r2SCAN+rVV10 gives the reaction Si-H* + MoCl5 → Si-Cl* + MoHCl4 on H-terminated Si(110) (one H per top-layer Si atom) (1.25 nm² supercell) a Si–Cl bond length of the newly formed bond in the product of 2.09 Å.